Compound  Symmetry  Method  net spin moment [μB per atom]
Y3Sc6Tl2PbC3  P4/mmm  r2SCAN  0.00
LiIrPtAl  P4/nmm  r2SCAN  0.00
RbInSi2S6  P1  r²SCAN+rVV10  0.00
antifluorite dipotassium hexachloroplatinate  -  r2SCAN  0.00
Ca2Rh3Bi  R-3m  r2SCAN  0.00
zinc carbodiimide  I-42d  r²SCAN+rVV10  0.00
Mo2H3  P-4m2  r2SCAN  0.00
TiGe2TeF6  P1  r²SCAN+rVV10  0.00
Na2Be2O3  C2/m  r2SCAN  0.00
calcium diiodide  P-3m1  r²SCAN+rVV10  0.00
KTh2V3O12  Fddd  r2SCAN  0.00
KPtP  P213  r2SCAN  0.00
CaHgO2  R-3m  r²SCAN+rVV10  0.00
CsLuF4  P4/nmm  r2SCAN  0.00
Li2Nb3Si4  Amm2  r2SCAN  0.00
YAcCF2  P3m1  r²SCAN+rVV10  0.00
ScRhPtZn  F-43m  r2SCAN  0.00
rubidium aluminium molybdate  P-3m1  r²SCAN+rVV10  0.00
TlC2O2  P-1  r²SCAN+rVV10  0.00
Ni3MnO4  R-3m  r²SCAN+U  0.00
NaBF4  I41/a  HSE06  0.00
K4S3Cl2  Pmc21  r²SCAN+rVV10  0.00
GeNF  P213  r2SCAN  0.00
Bi2OS2  P4/nmm  optB86b-vdW  0.00